DFT results

α-Al2O3 (space group R-3c), Zr on Al's site next to Zr on Al's site, in its lowest form at each charge
functional: r²SCAN
remark: the supercell may bias an open shell's anisotropy; not checked against measurements
strain derivative of the defect formation energy, dE_f/dε, for biaxial tension in the (001) plane, q = -1, EF at the VBM: -712 meV/%
lowest slope of formation energy vs. tensile strain among defect orientations, uniaxial stress along [100], charge -1, Fermi level at the valence band maximum: -296 meV/%
strain coefficient of the formation energy (tension positive) for uniaxial loading along [100] with free lateral relaxation, most positive over orientations, charge -1, Fermi level at EV: -226 meV/%

monoclinic HfO2 (space group P21/c), Lu on Hf's site next to a vacancy of O, in its lowest form at each charge
functional: HSE06
remark: the supercell may bias an open shell's anisotropy; not checked against measurements
slope of the defect formation energy versus biaxial strain in the (001) plane (tensile positive) for charge state 0: -36 meV/%
strain derivative of the defect formation energy under uniaxial tension along [100], charge state 0: -23 meV/%